Computed values

formula	symmetry	theory	result
Nb4C2SbAs	P-6m2	r2SCAN	4d orbital population per Nb atom (occupied states) 4.1; Nb 4d-band center vs. E_F (occupied states) -3.58 eV; 2p orbital population per C atom (occupied states) 3.2; C 2p-band center vs. E_F (occupied states) -4.66 eV; 5s orbital population per Sb atom (occupied states) 1.5; Sb 5s-band center vs. E_F (occupied states) -10.30 eV
MgAu3Zn	P21/m	r2SCAN	volume-normalised absorption cross-section of a small spherical particle in water over 400–700 nm 21 μm²/μm³; volume-normalised absorption cross-section of a small spherical particle in water over 700–1350 nm 2.2 μm²/μm³